Within r²SCAN+rVV10, an I atom (bonded to 2 Hf of the surface) of reacted SiI4 (split into I3Si (on Hf and O) and I (on Hf)) on clean m-HfO₂(1̄11) (at a coverage of 0.76/nm²) (remark: other products may be lower) is found to have a minimum adsorbate–substrate bond length d(I–Hf) of 2.94 Å, a length of the longest bond from iodine to surface hafnium of 3.51 Å and a height relative to the topmost heavy atom of the surface before adsorption of 1.4 Å.